{"formula": "MnFeAl2", "sg": "Cmcm", "case": "neutral Fe vacancy, 32-atom cell, from the pure elements", "xc": "DFT (r2SCAN)", "remark": "doubtful", "defect formation enthalpy ΔHf [eV]": 0.2}
{"formula": "Mg4Pd3", "sg": "R-3, No. 148", "case": "neutral V_Mg (next to 2 Mg and 6 Pd), in the palladium-rich limit, using a cell of 28 atoms", "xc": "hybrid DFT (HSE06)", "remark": "doubtful: it includes the strain energy of another functional's geometry", "defect formation enthalpy ΔHf [eV]": -1.3}
{"formula": "Zr3TaN4", "sg": "R-3m, No. 166", "case": "neutral V_Zr (site 1 of 2), 32 atoms per supercell, pure elements as reference", "xc": "DFT (PBEsol)", "defect formation enthalpy ΔHf [eV]": 3.2}
{"formula": "Al3PAsSb", "sg": "C222_1, No. 20", "case": "neutral P_i, 24 atoms per supercell, pure elements as reference", "xc": "optB88-vdW", "remark": "doubtful: it includes the strain energy of another functional's geometry", "defect formation enthalpy ΔHf [eV]": 3.1}